DFT results

| Crystal | System | Functional | Remark | Result |
|---|---|---|---|---|
| first intermediate in the aqueous cleavage of the Si-O bond of Si(OH)3-OAl(OH)3⁻ (a cluster model of a silicate of Al) by OH⁻ | 3 further explicit waters, etchant at 1 mol/L, associative path; at this point: adduct | B3LYP-D4/C-PCM | continuum solvation is poor at so high a charge | Si–O distance to the leaving group 1.640 Å |
| a-HfO2 (6.7 OH/nm²) | reaction [C2H5S]* + HfCp(NMe2)3 → NMe2* + [C2H5S]Hf(C5H5)(NMe2)2 (HfCp(NMe2)3 = (cyclopentadienyl)tris(dimethylamido)hafnium) at a full inhibitor layer of ethanethiol (bound by EtSH + OH* → C2H5S* + H2O; 3.3 per nm²), less one molecule per cell,, 1.19 nm² surface unit cell | HSE06-D3(BJ)//r2SCAN+rVV10 | not checked against measurements; a lower path may exist; from a constrained structure, not a true saddle; one patch of a glass that a learned potential made; the products lie above the transition state | E_TS relative to the separated reactants -0.35 eV |
| a-Si3N4 slab terminated by NH2 (4.3 nm⁻²) and NH (4.3 nm⁻²) | reaction C5H7O2* + H2O → Hacac + OH* at a full inhibitor layer of acetylacetone (enol) (bound by Hacac + NH2* → C5H7O2* + NH3; 3.4 per nm²), 1.16 nm² surface unit cell | r2SCAN+rVV10 | this method missed its lab check on layers' densities and losses; its edge-sharing tetrahedra may be unusually reactive; one patch of a glass that a learned potential made; the slab has a lower form | energy change of reaction from isolated reactants to adsorbed products -0.86 eV; E(separated products) − E(separated reactants) -0.23 eV; E_des of the gaseous product 0.63 eV |
| wurtzite GaN with 8.33% Sc on the cation sublattice | (0001) film, +2% biaxial strain, Ga44Sc4N48 SQS cell, homogeneous polarization switching via the h-BN-like structure | r2SCAN+rVV10 | - | V/N_cation at the transition state 22.30 Å3; c/a ratio at the transition state 1.474; calculated band gap E_g (at the transition state) 2.15 eV |
| gaseous AlMe2(SiH3) | name: dimethyl(silyl)aluminium | ωB97M-V//ωB97X-D3(BJ) | - | Si(3p) character of the hole left by vertical ionisation 42 %; C(2p) character of the hole left by vertical ionisation 22 %; Al(3p) character of the hole left by vertical ionisation 14 %; H(1s) character of the hole left by vertical ionisation 12 %; residual weight of the vertically ionized orbital after projecting out the occupied free-atom shells 4 %; r_rms (ionized orbital, vertical ionization) 2.1 Å |
| the gas-phase dissociative electron attachment e⁻ + InMe3(py) → InMe3⁻ + pyridine | py: pyridine | B2GP-PLYP-D3(BJ)//ωB97X-D3(BJ) | not checked against measurements | thermochemical threshold at 0 K 0.58 eV |
| AlB2-type zirconium diboride | - | PBEsol + Boltzmann transport with electron-phonon scattering | the same calculation in r2SCAN missed its lab check on Hall coefficients for a constant mean free path | low-field Hall coefficient R_0 for H ∥ a at T = 295 K -24.3 ×10⁻¹⁰ m³/C; initial slope dρ_H/dB of the ordinary Hall resistivity at 295 K for B ∥ c (negative if electron-like) -14.0 ×10⁻¹⁰ m³/C; directionally averaged low-field Hall coefficient R_0 at T = 295 K -20.9 ×10⁻¹⁰ m³/C; phonon-limited Hall mobility at 295 K from direction-averaged transport coefficients 450 cm2/V·s |
| wurtzite-phase AlN (0001) layer between two grounded Zr (0001) contacts | 8 cation planes thick, hcp Zr strained to fit the film, single domain | r2SCAN+rVV10 | the same calculation in HSE06 missed its lab check; an electrode reconstructed; an interface reacted | φ_Bn at the interface where P points from the electrode into the film 2.21 eV; electron barrier height for polarization directed toward the interface 2.73 eV; p-type Schottky barrier with polarisation pointing away from the interface 2.73 eV; hole barrier Φ_h at the interface with positive bound polarization charge 2.21 eV |
| O-site N dopant in amorphous InGaZnO (In/Ga/Zn = 5/1/3) | oxygen site, original nearest neighbors: Zn 2.06 Å, In 2.09 Å, In 2.12 Å, In 2.46 Å | HSE | a learned potential made the glass; not checked against measurements, and a related check on crystals missed; one site in one model | E(+1/−1) - E_VBM 1.50 eV |
| free pair of neutral niobium and platinum atoms | lowest-energy state found, with respect to the isolated atoms | scalar-relativistic MP2 | not checked against measurements; lacks spin-orbit coupling, which matters here | interaction energy at a separation of 1.1 Å 145.8 eV; interaction energy at a separation of 1.2 Å 88.45 eV; interaction energy at a separation of 1.3 Å 52.74 eV; interaction energy at a separation of 1.4 Å 30.03 eV; interaction energy at a separation of 1.5 Å 15.70 eV; interaction energy at a separation of 2 Å -4.976 eV |
| clean molybdenum (110) surface | full inhibitor layer of p-toluidine (bound by toluidine → C7H8N* + ½ H2), 1.54 nm² supercell, coverage of 2.0 molecules/nm² | r2SCAN+rVV10 | - | largest opening diameter after removal of the most weakly bound molecule 5.0 Å; θ_vdW 0.86; diameter of the largest gap in the layer 1.5 Å; mean vertical distance from the surface to the molecules' topmost atoms 3.0 Å |
| V_O near the a-Al2O3/bixbyite-In2O3(001) interface | 4.7 Å into the bixbyite In2O3 from interface 1, total charge +2, reaction: H in the O vacancy + H on a nearby anion → the vacancy + H2 | r2SCAN + harmonic transition-state theory | one path at one site in one model; the H2 is bound to the site; only H's modes are counted, with one too many at the saddle; no tunnelling; not checked against measurements | hydrogen-to-deuterium isotope effect on the forward reaction rate at 125 °C 1.7; hydrogen-to-deuterium isotope effect on the forward reaction rate at 400 °C 1.3 |